DFT results

| Crystal | Space group | Case | Theory | Remark | Result |
|---|---|---|---|---|---|
| CaMgP2O7 | P-1 | - | r2SCAN | - | strongest Raman line 1049 cm-1; strongest Raman line percent of area 18; strongest Raman line efficiency 24 ×10⁻⁹ per cm per sr; total Raman efficiency 130 ×10⁻⁹ per cm per sr; mean electronic permittivity 2.68 |
| CsIO3 | R3m | - | r2SCAN | signs depend on the cell's orientation | second-harmonic coefficient (d31) 4.57 pm/V; second-harmonic coefficient (d33) 4.42 pm/V; second-harmonic coefficient (d22) -2.99 pm/V |
| CdHg2SeTe2 | Cmc21 | - | r2SCAN+rVV10 | - | formation energy -0.31 eV per atom |
| As2BaGeO8 | C2/m | at 300 K | r2SCAN | - | median speed (heat carriers along the best direction) 2.3 km/s; median lifetime (heat carriers along the best direction) 1.3 ps |